Simulation summary

We ran r2SCAN+rVV10 on As₄O₂SeS₃ (space group Cm) (remark: doubtful: it includes the strain energy of another functional's geometry) and found that its mixing energy relative to As₂OS₂ and As₂OSe₂ in the C2/m structure is 6.414 meV per atom.

When As₂OSeS (space group C2/m) is calculated with r2SCAN+D3(BJ) (remark: doubtful: the cell and its end members may not have kept one structure), the mixing energy relative to As₂OS₂ and As₂OSe₂ in the C2/m structure is -5.269 meV per atom.

When As₄O₂Se₃S (space group Cm) is calculated with r2SCAN+D3(BJ) (remark: doubtful: the cell and its end members may not have kept one structure), the mixing energy relative to As₂OS₂ and As₂OSe₂ in the C2/m structure is -1.167 meV per atom.